First-principles data

| Formula | Case | Method | Remark | Result |
|---|---|---|---|---|
| CO adsorbed on Ir(111)-(2×2)-O with 0.25 ML O in fcc hollows | coverage 0.98 × 10¹⁴ cm⁻², molecular state | r2SCAN+rVV10 | - | shortest bond from adsorbate C to surface Ir 1.84 Å; largest change in C-O bond length on adsorption 0.019 Å |
| substrate-free film of 6 cation layers cut parallel to (001) from crystalline GeO$_{2}$ of the α-PbO$_{2}$ structure type (Pbcn) | indexed with a = 4.3 Å, b = 5.3 Å, c = 4.8 Å, no adsorbates | r2SCAN+rVV10 | not checked against measurements | surface stress along the cell's 4.30 Å edge (positive if tensile) -3.39 N/m; surface stress perpendicular to the cell's 4.30 Å edge (positive if tensile) -2.82 N/m; magnitude of the shear surface stress along the cell's 4.30 Å edge 0.00 N/m |
| slab of Si(110) whose top-layer atoms are each capped with one F | etch step (*Si)(*SiF)2SiF + H(g) → (*SiF)2SiHF + *Si• (H• breaking the Si-Si back bond), 1.25 nm² slab model | r2SCAN+rVV10 | this method missed its lab check on barriers; no saddle was found; semilocal DFT tends to lower or remove radicals' barriers | activation barrier (from the start of the path) 0.00 eV |
| m-HfO$_{2}$ | $\mathrm{Nb_{Hf}}$ center, net charge +1 e | r²SCAN | - | distance from Nb to O (the 4th nearest O) 2.07 Å; stretching force constant between Nb and O (the 4th nearest O) 3.8 eV/Å²; distance from Nb to O (the 5th nearest O) 2.08 Å; stretching force constant between Nb and O (the 5th nearest O) 4.2 eV/Å²; distance from Nb to O (the 6th nearest O) 2.19 Å; stretching force constant between Nb and O (the 6th nearest O) 1.2 eV/Å² |